Calculated properties

Crystal & Symmetry & Case & Theory & Strain energy [meV per atom] & ⟨σ∥⟩ (tension positive) [GPa] \\
\hline
Ga3InSe4 & P3m1 & +2% (0001) biaxial strain, out-of-plane dimension fixed & PBE+D3(BJ) & 6.304 & 1.978 \\